First-principles data

Compound, Symmetry, Theory, Remark, Pugh ratio (K/G), Longitudinal sound velocity vL [km/s], Shear wave velocity [km/s], Average speed of sound [km/s], Debye temp. [K], Minimum phonon thermal conductivity [W/(m K)]
CuGeSe3, "C2/m, monoclinic", r2SCAN+rVV10, "metallic, and in good metals electrons carry most of the heat", 1.80, 3.34, 1.88, 2.10, 220, 0.49